First-principles data

Compound, Space group, Case, Method, Energy relative to the P3 ordering with 60% unlike pairs [meV per atom]
PbLaCsF₆, #150, "P3-ordered, unlike-pair fraction 40%", HSE06 hybrid DFT, 4.977